Calculated properties

DFT-r2SCAN run on strontium platinum gold germanide (Sr2Pt4AuGe3) (P-4m2, #115) finished: reflectivity (450 nm) = 50 %, reflectivity (550 nm) = 51 %, reflectivity (633 nm) = 57 %, reflectivity (650 nm) = 59 %
DFT-r2SCAN run on thallium copper sulfide (TlCu6S4) (I4/mmm, #139) finished: reflectivity (450 nm) = 26 %, reflectivity (550 nm) = 28 %, reflectivity (633 nm) = 30 %, reflectivity (650 nm) = 30 %
DFT-r2SCAN run on IrPd2Pt9 intermetallic (P4/mmm, #123) finished: reflectivity (450 nm) = 73 %, reflectivity (550 nm) = 77 %, reflectivity (633 nm) = 79 %, reflectivity (650 nm) = 79 %
DFT-r2SCAN run on Ca2Ga3Al2 intermetallic (C2/m, #12) finished: reflectivity (450 nm) = 61 %, reflectivity (550 nm) = 62 %, reflectivity (633 nm) = 62 %, reflectivity (650 nm) = 63 %
DFT-r2SCAN run on MgAg3Au intermetallic (Cmcm, #63) finished: reflectivity (450 nm) = 66 %, reflectivity (550 nm) = 89 %, reflectivity (633 nm) = 91 %, reflectivity (650 nm) = 91 %
DFT-r2SCAN run on Zr8In2C3N3 (P-3m1) finished: reflectivity (450 nm) = 48 %, reflectivity (550 nm) = 55 %, reflectivity (633 nm) = 55 %, reflectivity (650 nm) = 56 %
DFT-r2SCAN run on Zr2VCo2 (Immm) finished: reflectivity (450 nm) = 56 %, reflectivity (550 nm) = 62 %, reflectivity (633 nm) = 64 %, reflectivity (650 nm) = 64 %
DFT-r2SCAN run on CaRh3B2 (P6/mmm) finished: reflectivity (450 nm) = 39 %, reflectivity (550 nm) = 50 %, reflectivity (633 nm) = 51 %, reflectivity (650 nm) = 52 %